Computed values

Calculations on a (100) slab of Pb2CdS3 in Immm (6.0 Å film) with DFT (PBEsol) yield a work function of 4.46 eV.

With r²SCAN+SOC, we obtain for the (11-20) surface of Mg4RhPd2Au in R-3m (11.1 Å film) a work function of 4.19 eV.

With r²SCAN+rVV10, we obtain for a (001) slab of NbNiAs in Pnma (14.4 Å film) a work function of 4.09 eV.

With HISS, we obtain for a (010) slab of Ta4CN in C2/m (4.6 Å film) a work function of 3.60 eV.

With vdW-DF-C09, we obtain for a (10-10) slab of Hf2ZrMo3N6 in P-62m (4.4 Å film) a work function of 3.69 eV.

Calculations on the (100) surface of CaMnIrGe2 in I-4m2 (6.0 Å film) with DFT (PBEsol) yield a work function of 3.92 eV.

With DFT (PBEsol), we obtain for a (100) slab of NbRhPtCu in I-4m2 (7.8 Å film) a work function of 4.74 eV.

With DFT (PBEsol), we obtain for a (010) slab of ordered In0.25Ga0.25Al0.5N in C2/m (4.5 Å film) a work function of 4.61 eV.

With HSE06 hybrid DFT, we obtain for a (100) slab of NbCuAl in I4mm (4.3 Å film) a work function of 3.96 eV.

Calculations on a (100) slab of CaCuSn in P4/nmm (6.7 Å film) with DFT (PBEsol) yield a work function of 3.59 eV.

Calculations on V_Cl (q = 0) in a sheet of LuHCl (24-atom cell) with HSE06 hybrid DFT (remark: doubtful) yield a work function of 3.90 eV.

Calculations on a (100) slab of Fe2Ir in C2/m (16.7 Å film) with r2SCAN meta-GGA yield a work function of 4.38 eV.